{"compound": "amorphous phase of InGaZnO4 (270 K/ps quench)", "system": "In atom (bonded to 5 O; to 6 O without the defect; 3.61 Å from the defect) at interstitial H (charge -1; as a hydroxyl; nearest metals Zn at 2.4 Å, Ga at 2.4 Å, Ga at 2.5 Å, In at 2.7 Å and Zn at 2.7 Å)", "method": "HSE06 on r2SCAN geometries", "remark": "such values missed their lab check, which had only other elements; a learned potential made the glass; the structure isn't a minimum in HSE06; it may ionize in a larger cell; metals trap two of the electrons, and in HSE06 such forms are almost never as stable as charge +1; the sign means little, as η is near 1", "quadrupole coupling C_Q of ¹¹⁵In [MHz]": 259}
{"compound": "indium gallium oxide (amorphous, 1 In per 1 Ga)", "system": "In atom (bonded to 5 O; 3.15 Å from the defect) at an O vacancy holding two H (charge 0; as two H on metals; the missing O was bonded to 2 In and 1 Ga; nearest metals Ga at 1.9 Å, In at 2.1 Å, In at 2.2 Å, Ga at 3.6 Å and In at 3.7 Å)", "method": "DFT-r2SCAN", "remark": "such values missed their lab check, which had only other elements; a learned potential made the glass", "quadrupole coupling C_Q of ¹¹⁵In [MHz]": -233, "field-gradient asymmetry η": 0.58}